gaseous Ga(NEt2)2, name: bis(diethylamido)gallium
functional: G0W0@ωB97X-D3(BJ)//ωB97X-D3(BJ)
remark: not checked against measurements
binding energy of occupied level 31 (counted from the highest, with levels of like energy grouped): 27.2 eV